Computed values

## amorphous LaAlO3, Se on Al's site, mean over sites
HSE06 results
remark: this method missed its lab check; a learned potential made the glass; only 2 of 6 sites gave a value
+2 → +1 charge transition level above the valence band top, atoms fixed in the relaxed structure of charge state +2: 2.51 eV
vertical defect level below E_c, charge state +2 to +1: 2.77 eV
+1 → 0 charge transition level above the valence band top, atoms fixed in the relaxed structure of charge state +1: 5.16 eV
vertical defect level below E_c, charge state +1 to 0: 0.09 eV

## amorphous Si2N2O, Ag on Si's site, mean over sites
HSE06 results
remark: this method missed its lab check in oxides; a learned potential made the glass
-1 → 0 charge transition level above the valence band top, atoms fixed in the relaxed structure of charge state -1: 0.84 eV
vertical defect level below E_c, charge state -1 to 0: 3.97 eV

## melt-quenched amorphous Si42.86N57.14, substitutional Os on the Si site (OsSi), ⟨…⟩ over sites
HSE06 results
remark: this method missed its lab check in oxides; a learned potential made the glass; only 1 of 6 sites gave a value
+1 → +2 charge transition level above the valence band top, atoms fixed in the relaxed structure of charge state +1: -0.17 eV
vertical defect level below E_c, charge state +1 to +2: 4.65 eV

## melt-quenched amorphous Hf33.33O66.67, substitutional Rh on the Hf site (RhHf), ⟨…⟩ over sites
HSE06 results
remark: this method missed its lab check; a learned potential made the glass
0 → +1 charge transition level above the valence band top, atoms fixed in the relaxed structure of charge state 0: 0.26 eV
vertical defect level below E_c, charge state 0 to +1: 5.40 eV
0 → -1 charge transition level above the valence band top, atoms fixed in the relaxed structure of charge state 0: 2.94 eV
vertical defect level below E_c, charge state 0 to -1: 2.72 eV

## melt-quenched amorphous Al50N50, substitutional Se on the Al site (SeAl), ⟨…⟩ over sites
HSE06 results
remark: this method missed its lab check in oxides; a learned potential made the glass; often inside a band
0 → +1 charge transition level above the valence band top, atoms fixed in the relaxed structure of charge state 0: -0.02 eV
vertical defect level below E_c, charge state 0 to +1: 3.54 eV